{"compound": "LiLuF4", "space_group": "I41/a", "method": "r2SCAN0", "calculated band gap [eV]": 11.39, "experiment": "band gap = 10.4 eV (scheelite, single crystal)"}
{"compound": "TiAs₂O₇", "space_group": "#15", "method": "DFT (r2SCAN)", "calculated band gap [eV]": 3.28}
{"compound": "Sr₂CuTiO₅", "space_group": "#123", "system": "double counting: following, kelvin: 600", "method": "PBEsol+DMFT at 600 K, paramagnetic", "largest persistent on-site moment along one axis in the paramagnetic DMFT solution [Bohr magnetons]": 0.8, "max. local √⟨m_z²⟩ (DMFT) [Bohr magnetons]": 0.93}
{"compound": "NaCo₂F₆", "space_group": "#5", "method": "r2SCAN+U", "V/N [Å³/atom]": 12.3}